GaAlSb2 in C2/m, -2% biaxial strain in the (001) plane by PET-OMAD-S (machine-learned potential) → E(ε) − E(0) 4.188 meV per atom, mean in-plane normal stress in the tension-positive convention -1.494 GPa
GeBiInTe₄, two-dimensional (2D) nanosheet, uniaxially strained by +1.2% along a shortest lattice vector by SevenNet-0 (machine-learned potential) → E(ε) − E(0) -0.094 meV per atom, σ_2D (uniaxial, tensile positive) 0.282 N/m
cubic BaGd in Pm3̄m, (001)-plane biaxial strain: -1% by SevenNet-0 (machine-learned potential) → E(ε) − E(0) -1.260 meV per atom, mean in-plane normal stress in the tension-positive convention 0.485 GPa
tetragonal Pb₅STe₄ in I4/mmm, (001) plane strained biaxially by +2%, remaining dimensions unchanged by DFT (PBEsol) → E(ε) − E(0) 9.571 meV per atom, mean in-plane normal stress in the tension-positive convention 2.288 GPa
10H-zinc sulfide in P6₃mc, ε_[0001] = -2.4%, uniaxial by DFT (PBE) → E(ε) − E(0) 4.171 meV per atom, uniaxial tensile stress (negative in compression) -2.751 GPa
trigonal Pb₂SnI₆ in P3̄m1, (0001)-plane biaxial strain: +3% by rVV10 → E(ε) − E(0) 6.028 meV per atom, mean in-plane normal stress in the tension-positive convention 0.742 GPa
Si in Ia-3, +3% biaxial strain in the (001) plane, other dimensions held by SCC-DFTB (tight binding) → E(ε) − E(0) 24.31 meV per atom, mean in-plane normal stress in the tension-positive convention 6.570 GPa
trigonal In₄TeSe₂S in P3m1, ε_[11̄00] = -1.2%, uniaxial by PBE+D3(BJ) → E(ε) − E(0) 0.715 meV per atom, uniaxial tensile stress (negative in compression) -0.631 GPa
Mn2PtPd in Pmmm, +2.4% uniaxial strain along [100] by PET-OMat-S (machine-learned potential) (remark: doubtful: it relaxed to a cell whose proportions differ from the given one's by over 8%) → E(ε) − E(0) 2.023 meV per atom, uniaxial tensile stress (negative in compression) 1.494 GPa
monoclinic ZrGeSi₂O₈ in C2, (100) plane strained biaxially by -4.5%, remaining dimensions unchanged by SevenNet-0 (machine-learned potential) → E(ε) − E(0) 6.148 meV per atom, mean in-plane normal stress in the tension-positive convention -1.287 GPa
orthorhombic Cd₄HgS₅ in Imm2, (001) plane strained biaxially by +3%, remaining dimensions unchanged by Stillinger-Weber (force field) → E(ε) − E(0) 19.39 meV per atom, mean in-plane normal stress in the tension-positive convention 3.940 GPa
rhombohedral InGaAl₂O₆ in R3, ε_[0001] = -2%, uniaxial by PET-OMAD-S (machine-learned potential) → E(ε) − E(0) 3.381 meV per atom, uniaxial tensile stress (negative in compression) -5.537 GPa
In3GaSe2S2 in P3m1, -1% biaxial strain in the (0001) plane by PET-OMat-S+D3(BJ) (machine-learned potential) → E(ε) − E(0) 1.478 meV per atom, mean in-plane normal stress in the tension-positive convention -0.909 GPa
CoNi2Cu2 in R3m, +1% biaxial strain in the (0001) plane, other dimensions held by EAM (force field) → E(ε) − E(0) 2.558 meV per atom, mean in-plane normal stress in the tension-positive convention 3.500 GPa
monoclinic silver carbonate (Ag₂CO₃) in P2₁/m, ε_[010] = -0.8%, uniaxial by r2SCAN meta-GGA → E(ε) − E(0) 0.271 meV per atom, uniaxial tensile stress (negative in compression) -0.768 GPa
hexagonal lithium niobite (LiNbO₂) in P6₃/mmc, (0001)-plane biaxial strain: +0.5% by DFT (PBE) → E(ε) − E(0) 0.644 meV per atom, mean in-plane normal stress in the tension-positive convention 2.532 GPa